According to optB88-vdW//r2SCAN+rVV10, the reaction OH* + MeSO3H → O3SMe* + H2O (MeSO3H = methanesulfonic acid) on amorphous SiO2 surface bearing 4.1 OH groups per nm² (1.45 nm² cell) (remark: r2SCAN+rVV10 missed its lab check on barriers; one patch of a glass that a learned potential made; the slab has a lower form) has an energy barrier with respect to the adsorbed state of 0.77 eV and an apparent activation energy relative to the separated reactants of -0.58 eV.
According to r2SCAN, a Ga atom (bonded to 4 O; 3.52 Å from the defect) at interstitial H (charge +1; as a hydroxyl; nearest metals Zn at 2.3 Å, In at 2.6 Å, In at 2.8 Å, Ga at 2.8 Å and Zn at 3.3 Å) in amorphous In-Ga-Zn-O (In:Ga:Zn = 1:1:2) (remark: such values missed their lab check; a learned potential made the glass) has a C_Q(⁷¹Ga) of 16.5 MHz and an electric field gradient asymmetry parameter of 0.32.
According to r2SCAN+rVV10, an isolated slab with 3 metal-atom layers built from bulk P21/c HfO2 in the (111) orientation (bare) (remark: not checked against measurements) has a ⟨q_Bader⟩ of cations in cation layer 1 (surface layer = 1, average of both faces) of 2.62 e and a ⟨q_Bader⟩ of cations in cation layer 2 (surface layer = 1, average of both faces) of 2.65 e.
At the harmonic transition-state theory on r2SCAN+rVV10//rev-vdW-DF2 level, the breakup of surface-bound Mo(C6H6)2 into adsorbed Mo(C6H6) and C6H6 fragments on the (110) face of molybdenum already carrying 4.6 NH per square nanometer (1.75 nm² cell) (remark: the same calculation in rev-vdW-DF2 missed its lab check on clean surfaces' barriers; any barrier to entering the layer is left out; the saddle is mainly another motion than the bond's breaking; may be too fast, as any rise to the separated fragments isn't counted) shows a log10 of the unblocked reaction probability per gas-surface encounter at 300 °C (no blocking by the layer) of -0.1.
At the ωB97M(2)//PBE0-D3(BJ) level, gaseous CrBr4 shows an energy of the BS singlet above the triplet of 38.8 kJ/mol.
At the rev-vdW-DF2 level, the band of the symmetric Si-H stretch of SiH2 bonded to C and Si (one mode per cell) at the reacting site after the step Si2H6(g) → Si2H5* + H* (at the two atoms of one dimer (bare Si and bare C)) on bare Si(001)-2×1 (2.4 nm² cell) (remark: the product may have lower forms) shows a harmonic frequency ω of 2100 1/cm.
According to r2SCAN+rVV10, the band of the C-H stretch of CH2 bonded to C and N (mixed with the symmetric C-H stretch of CH3 bonded to N; antisymmetric C-H stretch of CH2 bonded to C and N; the lower in wavenumber of 2 such; one mode per cell) at the reacting site after the step Ge-H* + Hf(NEtMe)4 → Ge-Hf(NEtMe)3* + HNEtMe on H/Ge(100)-(2×1) at 1 ML coverage (one H on each dimerized Ge) (1.3 nm² cell) (remark: not checked against measurements; this method's intensities are noisy on Si and Ge, and weak ones by twofold or more; the product may have lower forms) has an infrared intensity I⊥ (per cell, field perpendicular to the surface plane) of 0.1 km/mol.
At the r2SCAN ΔSCF on r2SCAN+rVV10 geometries level, a surface Ru atom (bonded to H, 6 Al and 4 Ru, and to Si of the adsorbate; 0.1 Å above the adsorbate-free surface's top heavy atom; one of 2 alike) beside reacted SiH2Cl2 (split into ClSi (on Ru), 2 × H (on Ru) and Cl (on Al and Ru)) on clean RuAl(110) (coverage 1.00 per nm²) (remark: its lab check passed, but had no case like this; other products may be lower) shows a Ru 3d5/2 core-level shift with respect to the substrate line of 0.36 eV, a Ru 3d5/2 initial-state shift vs. the substrate line of 0.23 eV and a Ru 3d5/2 XPS shift due to final-state effects, measured from the substrate's own peak of 0.13 eV.
At the r2SCAN+rVV10 on rev-vdW-DF2 geometries level, an ordered monolayer of the carboxylic acid C12H25NO2 (R-COOH → RCOO* + ½ H2, R = 11-aminoundecyl) on unmodified copper (111) (5.21 molecules per nm², 2 per cell) (remark: not checked against measurements) shows a per-molecule reaction energy ΔEr (from the uncoated surface and gaseous reactant, ΔEr < 0 favorable) of -1.77 eV and a Φ_bare of 4.95 eV.
According to r2SCAN, Zr-site Bi in monoclinic zirconia (in its lowest form at each charge) (remark: not checked against measurements) has a lowest principal value of the force dipole tensor at defect charge q = -1, Fermi level at the top of the valence band (positive when it dilates the crystal) of 10.4 eV, an intermediate principal component of the defect elastic dipole in charge state -1, Fermi energy at the valence-band maximum, positive for a defect that expands the host of 14.8 eV and a P_max(q = -1, EF = E_VBM), largest eigenvalue of the elastic dipole tensor (positive = expansion) of 17.9 eV.
At the r2SCAN level, layered hexagonal (held flat) GaN with B on 8.33% of the cation sites (clamped to the wurtzite phase's (0001) plane at 0% biaxial strain, one quasi-random Ga44B4N48 cell) (remark: not checked against measurements) shows an a of 3.132 Å and a unit-cell parameter c of 5.273 Å.
At the B2GP-PLYP-D3(BJ)//ωB97X-D3(BJ) level, gaseous TeMe⁺ (triplet, cation of: methyltellurium) (remark: the singlet is spin-contaminated, so the true gap is probably about twice this) shows an electronic energy of the singlet state with respect to the triplet state of 0.38 eV.
At the scalar-relativistic CCSD(T) level, an isolated neutral Al–Sn atom pair (lowest electronic state found, head-on collision, by centre-of-mass energy) (remark: not checked against measurements) shows a minimum interatomic separation R_min in a collision at 1 eV of 1.963 Å, a minimum interatomic separation R_min in a collision at 3 eV of 1.830 Å, a minimum interatomic separation R_min in a collision at 10 eV of 1.592 Å, a minimum interatomic separation R_min in a collision at 30 eV of 1.312 Å, a minimum interatomic separation R_min in a collision at 100 eV of 1.018 Å and a minimum interatomic separation R_min in a collision at 300 eV of 0.784 Å.
At the optB88-vdW//rev-vdW-DF2 level, *CH3NC(CH3)O + *O → *CH3C(O)NCH2 + *OH on Ru(10-15) (remark: the same calculation in rev-vdW-DF2 missed its lab check) shows an activation barrier with respect to the separately adsorbed reactants of 1.82 eV.
According to LAK on r2SCAN geometries, an O atom (neighbours Ga at 1.96 Å (which has 3 O), Ga at 2.00 Å (5 O), Zn at 2.04 Å (4 O), In at 2.30 Å (5 O); 2.87 Å from the defect) at an O vacancy (charge +1; the missing O was bonded to 1 In, 2 Ga and 1 Zn; nearest metals Ga at 2.0 Å, In at 2.4 Å, Ga at 2.5 Å, Ga at 2.8 Å and Zn at 2.9 Å) in a-InGaZnO4 (remark: not checked against measurements; a learned potential made the glass; it may ionize in a larger cell; this form is never the stable one in HSE06) has a contact hyperfine parameter for O-17 of -96.0 MHz, a ¹⁷O hyperfine coupling Axx (smallest-magnitude principal value) of -87.0 MHz, a ¹⁷O hyperfine tensor eigenvalue of second-largest magnitude of -87.0 MHz and a ¹⁷O hyperfine principal value (largest in magnitude) of -115 MHz.
At the ωB97M-V//ωB97X-D3(BJ) level, the gas-phase dissociation YCl3(PH3)⁻ → YCl2(PH3) + Cl⁻ (remark: not checked against measurements) shows a D(0 K) of 3.06 eV.